Calculated properties

formula  symmetry  method  remark  net moment [μB per atom]
MoRuB8  Pmma  r2SCAN  -  0.00
AlF3  Pmmn  r2SCAN  -  0.00
Li2GdScNb20O32  P1  r2SCAN  the magnetic order is undecided  0.12
La3Ge5  P-62c  r2SCAN  -  0.00
CdSiP2  Pca21  r2SCAN+rVV10  -  0.00
ScTa2C3  P-3m1  r2SCAN  -  0.00
V3As2O9  P4bm  r2SCAN+U  the magnetic order is undecided  0.07
Nb7V8AsO32  P1  r2SCAN+U  the magnetic order is undecided  0.17